DFT results

Formula, Case, Functional, Remark, Result
Cl on the Ni site at the Σ3 (112)[1-10] symmetric tilt grain boundary of CsCl-type NiAl, areal solute density 1.24 atoms/nm², PBEsol + Landauer transport, the same calculation in r2SCAN missed its lab check on pure metals' clean boundaries, increase in resistance-area product over the clean boundary 0.195 fΩ m²; AR 0.475 fΩ m²; electron reflection coefficient R (mean) 33.3 %; ballistic Landauer conductance per unit area 0.7008 ×10¹⁵ S/m²
gas-phase reaction TeH(nPr) → TeH + nPr, -, PBE0-D3(BJ), -, "Te-C bond length to the leaving ligand in the reactant 2.157 Å; total Wiberg-Mayer bond order to the dissociating ligand 0.98; relaxed force constant of the bond that breaks 199 N/m; Q_Bader(L), L = leaving ligand, reactant geometry -0.16 e; D_e to unrelaxed fragments 277 kJ mol⁻¹"